We ran r²SCAN+rVV10 on H2O adsorbed on bare NiO(100) (coverage 0.73 per nm², intact) (remark: no Hubbard U) and found that its min. d(O–Ni), adsorbate O to surface Ni is 2.11 Å and its largest change in O-H bond length on adsorption is 0.011 Å.
We ran rev-vdW-DF2 on CH3OH/Ni(111) and found that its minimum bond length from adsorbed-species oxygen to surface nickel is 2.10 Å, its intra-adsorbate C–H bond length is 1.10 Å, its intra-adsorbate C–O bond length is 1.45 Å and its intra-adsorbate O–H bond length is 0.98 Å.